1. ZrN in Fm-3m, in shear on (111) along [11-2], other stresses relaxed: r2SCAN shear modulus (at small strain) 172 GPa
2. molybdenum disilicide in I4/mmm, no. 139, C11b-type structure, fully relaxed shear deformation in the (013)[100] system: r2SCAN shear modulus (at small strain) 210 GPa
3. platinum in Fm-3m, no. 225, under (001)[110] shear, all other stress components relaxed: r2SCAN (remark: a lower, probably false magnetic state was set aside) shear modulus (at small strain) 51 GPa
4. ruthenium aluminide in Pm-3m, no. 221, under (110)[1-11] shear, all other stress components relaxed: r2SCAN shear modulus (at small strain) 103 GPa
5. indium phosphide in F-43m, no. 216, under (001)[110] shear, all other stress components relaxed: r2SCAN shear modulus (at small strain) 46 GPa
6. aluminum in Fm-3m, no. 225, under (111)[1-10] shear, all other stress components relaxed: r2SCAN shear modulus (at small strain) 41 GPa
7. copper in Fm-3m, no. 225, under (110)[001] shear, all other stress components relaxed: r2SCAN shear modulus (at small strain) 92 GPa
8. carbon in Fd-3m, no. 227, under (001)[110] shear, all other stress components relaxed: r2SCAN shear modulus (at small strain) 591 GPa
9. magnesium oxide in Fm-3m, no. 225, under (111)[11-2] shear, all other stress components relaxed: r2SCAN shear modulus (at small strain) 124 GPa
10. Ta in Im-3m, in shear on (112) along [11-1], other stresses relaxed: r2SCAN shear modulus (at small strain) 57 GPa
11. boron nitride in F-43m, no. 216, under (111)[-1-12] shear, all other stress components relaxed: r2SCAN shear modulus (at small strain) 361 GPa
12. HfO2 in P21/c, baddeleyite structure, axes a < b < c, β = 100°, in shear on (101) along [010], other stresses relaxed: r2SCAN shear modulus (at small strain) 106 GPa
13. titanium nitride in Fm-3m, no. 225, under (111)[-1-12] shear, all other stress components relaxed: r2SCAN shear modulus (at small strain) 223 GPa
14. calcium fluoride in Fm-3m, no. 225, fluorite phase, (001)[100] shear deformation with the remaining strain components free to relax: r2SCAN shear modulus (at small strain) 35 GPa
15. tungsten carbide in P-6m2, no. 187, WC structure, sheared on the (0001) plane in the [1-100] direction, all other stresses zero: r2SCAN shear modulus (at small strain) 318 GPa
16. zirconium diboride in P6/mmm, no. 191, AlB2 structure, sheared on the (10-11) plane in the [-12-10] direction, all other stresses zero: r2SCAN shear modulus (at small strain) 259 GPa